[TASK] O-deficient site (V_O) with added H close to the a-Al2O3/a-InGa3Zn2O8 interface, depth in a-Al2O3 = 0.4 Å, relative to interface 2 (remark: one site in one model; the passivant doesn't stay bonded at the defect; includes a wider rearrangement of the stack; the same calculation in HSE06 missed its lab check): trap energy ET − EV for the +3/+1 transition, with respect to the a-InGa3Zn2O8 valence band = 2.05 eV
[HISS] an O vacancy with 2 N in place of 2 O beside it near the interface of amorphous HfO2 on amorphous InGa3Zn2O8, 0.7 Å into the amorphous InGa3Zn2O8 from interface 1 (remark: one site in one model; the defect moves or rebonds away from this site; includes a wider rearrangement of the stack; the same calculation in HSE06 missed its lab check): trap energy ET − EV for the +4/+3 transition, with respect to the a-InGa3Zn2O8 valence band = 2.31 eV